rev-vdW-DF2 run on Sb8Se3 (R-3m) finished: formation energy per atom = -0.11 eV atom⁻¹
r2SCAN run on TaIr2Zn (I4/mmm), (110)-oriented surface finished: vacuum work function = 4.24 eV
PBEsol run on Ti3NiO (Cmcm) finished: volumetric mass density = 5.87 g/cm^3, energy relative to competing phases = 8 meV/atom, Fermi-level density of states = 0.74 per eV per atom
derived from G0W0@r²SCAN run on PbB2Se4 (P21/c) finished: calculated smallest direct gap from G₀W₀, neglecting the electron–hole interaction = 2.30 eV
diffusion Monte Carlo on cohesion (with LDA's fixed nodes, against r²SCAN+rVV10) run on MgB2O4 (Pbcn) finished: DMC correction to E_coh = -0.16 eV atom⁻¹
r2SCAN run on zincblende GeSi finished: formation energy per atom = 0.01 eV atom⁻¹
r2SCAN run on Na3ScCl6 (P21/c) finished: modulus of elasticity in shear = 12 GPa, Young's modulus E = 32 GPa
PBEsol+U+V run on BaFe2O4 (Cmc21), element: Fe finished: average Hubbard interaction ⟨U⟩ by the linear-response (LR) method = 6.26 eV, mean extended Hubbard parameter V for metal–ligand pairs (linear response) = 1.48 eV, d-state share of the valence band edge calculated with PBEsol+U+V = 13 %
diffusion Monte Carlo on cohesion (with LDA's fixed nodes, against r²SCAN+rVV10) run on SrYScTe4 (P2/m) finished: DMC correction to E_coh = -0.07 eV atom⁻¹
derived from DFT (r²SCAN) run on thortveitite-type In2Ge2O7 (C2/m) finished: E_g (r2SCAN starting point of G0W0) = 2.71 eV
r²SCAN+rVV10 run on MgAgBi (F-43m), (100)-oriented surface finished: surface energy σ = 0.73 J/m²
r2SCAN run on Au8Cd (I4/mmm) finished: volumetric mass density = 17.56 g/cm^3, energy relative to competing phases = -1 meV/atom, cohesive energy E_c = 3.23 eV atom⁻¹, Fermi-level density of states = 0.30 per eV per atom
HSE06 run on Y3RuO7 (Amm2) finished: calculated smallest direct gap = 2.50 eV
r2SCAN run on ZrPt8 (I4/mmm) finished: magnetic moment per atom = 0.00 μ_B/atom
r2SCAN run on TaNb3Ni2 (Fmm2) finished: volumetric mass density = 10.27 g/cm^3, energy relative to competing phases = 1 meV/atom, cohesive energy E_c = 6.28 eV atom⁻¹, Fermi-level density of states = 1.11 per eV per atom
r²SCAN+U run on Mg11Mn2O13 (Immm) finished: volumetric mass density = 3.90 g/cm^3, energy relative to competing phases = 13 meV/atom